First-principles data

NiAl (space group Pm-3m), Cl adatom on the (110) surface, unreconstructed, with the step along [1-11], on the vicinal (5 4 -1) surface with terraces 10.5 Å wide, one Cl per 9.9 Å of step, with Cl at the step, bonded to 1 Ni of the step's edge, 1 Al of the terrace and 1 Ni of the terrace by DFT-PBEsol -> vertical distance above the unrelaxed step edge 1.76 Å, lateral position relative to the bulk-terminated step edge (lower-terrace side positive) -1.44 Å, closest Cl-Ni contact 2.29 Å
Ru (space group P63/mmc), foreign Mn atom on the (0001) crystal face, unreconstructed vicinal (01-19) surface with alternating A and B steps, mean terrace width 10.5 Å, Mn substituting for an edge Ru atom of the close-packed B step (triangular microfacet), one Mn per 8.1 Å of step length by DFT-PBEsol -> vertical distance above the unrelaxed step edge -0.09 Å, lateral position relative to the bulk-terminated step edge (lower-terrace side positive) -0.07 Å, closest Mn-Ru contact 2.52 Å